Simulation summary

r²SCAN + T-matrix and Boltzmann transport run on beta-Ga2O3 in No. 12, Bi incorporated on the Ga sublattice (Bi_Ga), octahedral Ga position, charge q = 0, defect density 1e20 cm⁻³, isotropic average (remark: this method missed its lab check; probably a little high, from the phonon mesh) finished: suppression of the phonon thermal conductivity at 300 K = 36 %, increase in thermal resistivity at 300 K = 30 m K/kW
r²SCAN + T-matrix and Boltzmann transport run on cubic BP, interstitial Co (Co_i), defect conc. 1E20/cm3, q = +1, 2 unpaired e⁻, excl. free-carrier scattering (remark: this method missed its lab check on dopants that give free carriers; leaves out scattering by the defect's spin or reorientation) finished: suppression of the phonon thermal conductivity at 300 K = 62 %, increase in thermal resistivity at 300 K = 3.5 m K/kW
HSE06 (partly with r²SCAN force constants) + T-matrix and Boltzmann transport run on monoclinic ZrO2, Ge incorporated on the Zr sublattice (Ge_Zr), uncharged defects at 1E20/cm3, mean over crystal directions (remark: the same calculation in r2SCAN missed its lab check; the host's anharmonic force constants fit less well than usual) finished: suppression of the phonon thermal conductivity at 300 K = 13 %, increase in thermal resistivity at 300 K = 15 m K/kW
PBEsol (partly with r²SCAN force constants) + T-matrix and Boltzmann transport run on rutile SnO2, Co incorporated on the Sn sublattice (Co_Sn), neutral defect, S = 1/2, concentration 1 × 10²⁰ cm⁻³, directionally averaged (remark: the same calculation in r2SCAN missed its lab check; leaves out scattering by the defect's spin or reorientation; sensitive to a small gap between the defect's levels) finished: suppression of the phonon thermal conductivity at 300 K = 17 %, increase in thermal resistivity at 300 K = 5.5 m K/kW
HSE06 (partly with r²SCAN force constants) + T-matrix and Boltzmann transport run on Ge, interstitial P (P_i), defects of charge -1 at 1 × 10²⁰ cm⁻³, no scattering by free electrons or holes (remark: the same calculation in r2SCAN missed its lab check on dopants that give free carriers; rough, as its electronic state depends on the k-points; rough, as an atom is too loosely held to be harmonic) finished: suppression of the phonon thermal conductivity at 300 K = 42 %, increase in thermal resistivity at 300 K = 11 m K/kW
HSE06 (partly with r²SCAN force constants) + T-matrix and Boltzmann transport run on cubic BAs, Mo incorporated on the B sublattice (Mo_B), charge state q = 0, spin S = 1/2, defect density 1×10²⁰ cm⁻³ (remark: the same calculation in r2SCAN missed its lab check; leaves out scattering by the defect's spin or reorientation; rough, as its electronic state depends on the k-points) finished: suppression of the phonon thermal conductivity at 300 K = 92 %, increase in thermal resistivity at 300 K = 7.2 m K/kW
r²SCAN + T-matrix and Boltzmann transport run on 4H-SiC, Ta incorporated on the C sublattice (Ta_C), 4H polytype, C k site, charge state +3, off-site Ta resembling an interstitial-vacancy pair, free-carrier scattering neglected, defect concentration 1×10²⁰ cm⁻³, directionally averaged (remark: this method missed its lab check on dopants that give free carriers; the defect's scattering is probably a little low) finished: suppression of the phonon thermal conductivity at 300 K = 78 %, increase in thermal resistivity at 300 K = 8.4 m K/kW
r²SCAN + T-matrix and Boltzmann transport run on zinc-blende GaSb in F-43m, Cl on Sb's site, charge +2, no free-carrier scattering, 1e20 defects/cm³ (remark: this method missed its lab check on dopants that give free carriers; the defect's scattering is probably a little low; rough, as an atom is too loosely held to be harmonic) finished: suppression of the phonon thermal conductivity at 300 K = 75 %, increase in thermal resistivity at 300 K = 83 m K/kW
PBEsol (partly with r²SCAN force constants) + T-matrix and Boltzmann transport run on cubic diamond (C), substitutional Ir atom (Ir_C), defects of charge -1 at 1 × 10²⁰ cm⁻³, no scattering by free electrons or holes (remark: the same calculation in r2SCAN missed its lab check on dopants that give free carriers; from a small supercell, whose images affect the defect strongly; the force constants are rough) finished: suppression of the phonon thermal conductivity at 300 K = 85 %, increase in thermal resistivity at 300 K = 2.4 m K/kW
PBEsol (partly with r²SCAN force constants) + T-matrix and Boltzmann transport run on diamond cubic Si in Fd-3m, interstitial Ru, neutral, 2 unpaired electrons, 1e20 defects/cm³ (remark: the same calculation in r2SCAN missed its lab check; leaves out scattering by the defect's spin or reorientation; from a small supercell, whose images affect the defect strongly) finished: suppression of the phonon thermal conductivity at 300 K = 57 %, increase in thermal resistivity at 300 K = 10 m K/kW
HSE06 (partly with r²SCAN force constants) + T-matrix and Boltzmann transport run on zinc-blende InP in F-43m, W on In's site, neutral, 1 unpaired electron, 1e20 defects/cm³ (remark: the same calculation in r2SCAN missed its lab check; leaves out scattering by the defect's spin or reorientation; from a small supercell, whose images affect the defect strongly) finished: suppression of the phonon thermal conductivity at 300 K = 51 %, increase in thermal resistivity at 300 K = 15 m K/kW